crystal, space group, case, theory, remark, result
(100) BaAgSn surface, "P4/nmm, tetragonal", 7.3 Å film, PBEsol+SOC, -, specific surface energy 0.66 J m⁻²
Li2IrI3Br3, "P1, triclinic", -, HSE06+D3(BJ), "doubtful: the cells may be in different spin or electronic states, so their differences needn't come from the stated change", density of states N(E) averaged over approximately EF ± 0.4 eV 0.283 states/eV per atom; Li2IrBr6–Li2IrI6 mixing energy (P-31m endmembers as reference) -0.774 meV per atom
SrTaIr2Al, I-4m2, "Si substituting for Al, 1 in 5", HSE, -, density of states N(E) averaged over approximately EF ± 0.4 eV 0.546 states/eV per atom
Ti3VC2N2, "Cm, monoclinic", -, GGA-PBEsol, -, E_form -1.31 eV per atom